Simulation summary

LDA gives Ba<sub>3</sub>Mg<sub>3</sub>Au<sub>6</sub>Zn<sub>2</sub>Cd (space group No. 5) (remark: doubtful: it includes the strain energy of another functional's geometry) a mixing energy relative to BaMgAu<sub>2</sub>Zn and BaMgAu<sub>2</sub>Cd in the C2 structure of 3.955 meV atom⁻¹.